{"formula": "GaN (P63mc) with Sn on 6.25% of the N sites (2.7×10²¹ cm⁻³)", "case": "periodic array of neutral dopants, at the undoped r2SCAN lattice, no spin-orbit coupling", "xc": "HSE06 on r2SCAN geometries", "remark": "not checked against measurements", "calculated mean energy of the minority-spin Sn p level in the gap (above the valence band edge) [eV]": 1.61, "calculated bottom of the minority-spin Sn p level in the gap (above the valence band edge) [eV]": 1.16, "calculated top of the minority-spin Sn p level in the gap (above the valence band edge) [eV]": 1.88, "filling of the minority-spin Sn p level in the gap [%]": 100, "share on Sn of the minority-spin Sn p level in the gap [%]": 36}